[r2SCAN] La-Mg-In-Sn compound LaMgInSn (space group Pmmm): shear modulus = 32.3 GPa, Young's modulus = 80.4 GPa, transverse contraction ratio = 0.24, mass density = 6.13 g cm⁻³, modulus of hydrostatic compression = 51.7 GPa, universal elastic anisotropy index = 0.11